Calculated properties

At the r2SCAN level, CdZn3S2Se2 (Cm) shows a volume per atom of 22.5 Å³/atom.
At the r2SCAN level, Al2Co4SiGe3 (Cm, no. 8) shows a volume per atom of 12.9 Å³/atom.
At the r2SCAN level, ZnCa (Pm-3m, no. 221) shows a volume per atom of 24.4 Å³/atom.
According to MEAM (force field), NiCoMn2 (C2/m, no. 12) has a volume per atom of 11.6 Å³/atom.
According to PBEsol, Ni5Ru (Pmmn, no. 59) has a volume per atom of 10.9 Å³/atom.
At the r2SCAN level, TiMo (Pmmn) shows a volume per atom of 16.0 Å³/atom.
According to r2SCAN, InWO4 (P21/c, no. 14) has a volume per atom of 12.1 Å³/atom.
According to Stillinger-Weber (force field), Zn4HgSe3STe (Pm, no. 6) has a volume per atom of 24.1 Å³/atom.
At the PBEsol level, Al6NiCo5 (Immm, no. 71) shows a volume per atom of 11.3 Å³/atom.
At the r2SCAN level, Ga3In2Sc2N7 (Cm, no. 8) shows a volume per atom of 11.0 Å³/atom.
According to r2SCAN, SrIrZn2 (R-3m) has a volume per atom of 21.6 Å³/atom.
At the r2SCAN level, RhMo2Ti2 (I4/mmm, no. 139) shows a volume per atom of 15.3 Å³/atom.